Simulation summary

silicon (100) surface in the 2×1 reconstruction with one hydrogen atom bonded to each dimer atom, Si atom (bonded to 3 H) of intact adsorbed SiH2, surface concentration Γ = 0.85 nm⁻² by r²SCAN on r²SCAN+rVV10 geometries (remark: at best metastable, as a reacted form is lower) => ground-state QTAIM charge of Si 1.44 e, q_Bader(Si) with the core hole (hole charge included) 1.01 e, Bader electrons gained by the adsorbate upon core-hole creation (overestimates the charge transfer) 0.41
amorphous SiO2 with 4.1 OH groups/nm², surface Si atom (bonded to 3 O, and to C of the adsorbate; 0.9 Å below the adsorbate-free surface's top heavy atom) beside reacted AlMe3 (split into C2H6Al (on O) and CH3 (on Si)), surface concentration Γ = 0.69 nm⁻² by r²SCAN on r²SCAN+rVV10 geometries (remark: one small patch, and a learned potential made the glass; the surface is metastable, as it has a lower form; other products may be lower) => ground-state QTAIM charge of Si 3.10 e, q_Bader(Si) with the core hole (hole charge included) 2.95 e